Simulation summary

Within hybrid DFT (HSE06), Cs2TeO2F4 (I4/mmm) (at 1 GPa) is found to have a calculated smallest direct gap of 5.335 eV.

Within r²SCAN0, PtHf3Se8 (P-1) (chemically ordered, P-1) (remark: doubtful: it includes the strain energy of another functional's geometry) is found to have an energy relative to the C2/m order of 32.56 meV/atom.

YSi2 (P6/mmm) (+2.25% shear deformation between [1-100] and [11-20]) was studied in AM05, where its density of states within about 0.2 eV of the Fermi level equals 0.578 states/eV per atom and its mean Fermi velocity equals 6.899 10⁵ m/s.

Within hybrid DFT (HSE06), CuZr6P2 (P-62m) is found to have a formation energy of -0.79 eV per atom.